Compound & Space group & System & Functional & Remark & Result & experimental value \\
\hline
NbWMoSe6 & Cm, No. 8 & N incorporated on the Se sublattice (site 3 of 6), sublattice concentration 1/18 & HSE06+D3(BJ) & doubtful: it includes the strain energy of another functional's geometry & substitution energy 1.71 eV & - \\
MgY3Cu8 & Cm, No. 8 & Au incorporated on the Cu sublattice (site 3 of 4), sublattice concentration 1/24 & r²SCAN+SOC & doubtful: it includes the strain energy of another functional's geometry & substitution energy -1.01 eV & - \\
Al2SiO5 & Cmcm, No. 63 & - & r2SCAN & - & mean electronic relative permittivity 2.947; long-wavelength refractive index (mean over directions) 1.717 & Al2SiO5 (sillimanite): refractive index = 1.66 (at 589 nm, mean index) \\
RuCo4Cu3 & Pmmm & - & PBEsol & - & lattice constant a 3.524 Å; lattice constant b 3.631 Å; lattice constant c 7.013 Å; density 9.760 g/cm³; mean distance to the nearest neighbour 2.471 Å; mean distance from Ru to its 12 nearest neighbours 2.533 Å & - \\